Computed values

Compound & Symmetry & Method & Result \\
\hline
monoclinic AcRuO4Br & C2/m, #12 & r2SCAN & magnetic moment 0.00 μB per atom \\
tetragonal YRh2GaGe & I4mm, #107 & r2SCAN & formation energy -0.94 eV per atom \\
monoclinic Rb2KAs2 & C2/c, #15 & r2SCAN+rVV10 & magnetisation 0.064 T; spin polarisation at Fermi level -99 % \\
YWO4 & C2 & r2SCAN+U & hole mass (at 15° from a) 7.9 m_e; hole mass (at 15° from the normal to the ab plane) 11 m_e; hole mass (along b) 16 m_e \\